According to rVV10, In₂GaF₅ (space group I4mm) (+2% uniaxial strain along [110]) has a lowest q = 0 optical phonon frequency ν_opt (minus sign if imaginary) of 31.81 cm^-1.